{"formula": "cubic MnZn(110) slab", "sg": "Pm-3m", "case": "10.4-Å-thick slab", "xc": "PBEsol", "vacuum work function [eV]": 4.8}
{"formula": "TiSi", "sg": "Cmmm", "case": "(010) surface, 10.5 Å film", "xc": "WC", "vacuum work function [eV]": 3.7}
{"formula": "α-nickel(II) sulfide(11-20) slab", "sg": "P63/mmc", "case": "5.1-Å-thick slab", "xc": "LDA", "vacuum work function [eV]": 5.2}
{"formula": "orthorhombic CaHfPt2(010) slab", "sg": "Amm2", "case": "5.1-Å-thick slab", "xc": "LDA", "vacuum work function [eV]": 3.9}
{"formula": "NbW", "sg": "Cmmm", "case": "(010) surface, 6.8 Å film", "xc": "PBE", "vacuum work function [eV]": 4.7}
{"formula": "orthorhombic platinum monogermanide(001) slab", "case": "9.2-Å-thick slab", "xc": "PBE", "vacuum work function [eV]": 4.6}
{"formula": "rhombohedral C2NbTa(11-20) slab", "sg": "R-3m", "case": "9.5-Å-thick slab", "xc": "RPBE", "vacuum work function [eV]": 3.7}
{"formula": "vanadium diselenide", "case": "Nb-on-vanadium substitution (Nb_V) in a sheet, 25% Nb-doped, at an in-plane biaxial strain of +1.5%", "xc": "r2SCAN", "remark": "not the ground state; doubtful", "vacuum work function [eV]": 5.1}